DFT-LDA run on zinc blende ZnS finished: relative energy vs. the P63mc polymorph = -1.02 meV/atom
GW (G0W0 from PBEsol) run on wurtzite silicon carbide, -2.25% strain along [112̄0], no Poisson relaxation finished: calculated bandgap = 2.90 eV [lab value: unstrained SiC (2H, P63mc): band gap 3.2 eV]